{"formula": "orthorhombic CoGe", "sg": "No. 62", "case": "under biaxial strain of -2% in the (010) plane", "xc": "PET-OMAD-S (machine-learned potential)", "remark": "without LO-TO splitting", "maximum zone-center phonon frequency (no LO-TO splitting) [cm^-1]": 307}
{"formula": "rhombohedral ordered Mg0.4Cd0.6Se", "sg": "No. 166", "case": "constrained to the Mg2Cd3S5 lattice", "xc": "optB88-vdW", "theoretical smallest valence-to-conduction band gap at the same k-point [eV]": 0.784}